Computed values

* AlH3 adsorbed on Ru(0001): optB88-vdW//rev-vdW-DF2 (remark: the same calculation in rev-vdW-DF2 missed its lab check on binding energies) harmonic free energy of adsorption at 10 Pa and 200 °C -2.32 eV, harmonic free energy of adsorption at 10 Pa and 300 °C -2.08 eV, harmonic free energy of adsorption at 10 Pa and 400 °C -1.84 eV
* CH₃CCC(CH₃)O adsorbed on the (100) facet of RuAl with Al as the terminating layer: rev-vdW-DF2 (remark: this method missed its lab check on binding energies) harmonic free energy of adsorption at 10 Pa and 200 °C -1.46 eV, harmonic free energy of adsorption at 10 Pa and 300 °C -1.15 eV, harmonic free energy of adsorption at 10 Pa and 400 °C -0.85 eV
* AlH₃ on the (111) surface of nickel: RPBE//rev-vdW-DF2 (remark: the same calculation in rev-vdW-DF2 missed its lab check on binding energies) harmonic free energy of adsorption at 10 Pa and 200 °C -0.51 eV, harmonic free energy of adsorption at 10 Pa and 300 °C -0.27 eV, harmonic free energy of adsorption at 10 Pa and 400 °C -0.03 eV
* SiI3OC(CH3)(CHC(CH3)(O)) adsorbed on Co/Si-terminated CoSi(100): rev-vdW-DF2 (remark: this method missed its lab check on binding energies; a lower, chelated state may have been missed) harmonic free energy of adsorption at 10 Pa and 200 °C -1.20 eV, harmonic free energy of adsorption at 10 Pa and 300 °C -0.87 eV, harmonic free energy of adsorption at 10 Pa and 400 °C -0.54 eV